Calculations on an O atom (bonded to 2 In and 1 Zn at 1.88 to 2.05 Å) in amorphous InGaZnO4 (cooled at 3 K/ps) (defect-free, quenched sample 4) with HSE06 on r2SCAN geometries (remark: such values missed their lab check; a learned potential made the glass) yield a C_Q (e²qQ/h) of ¹⁷O of 5.37 MHz.